First-principles data

Task: estimate the HSE06 at r2SCAN's lattice result for C on Si's site next to Sb on Si's site in diamond cubic Si (Fd-3m) (charge 0, C3v symmetry).
Answer: mean distance from C to 3 Si neighbours (for the defect's C, 64-site cell, one k-point) 1.956 Å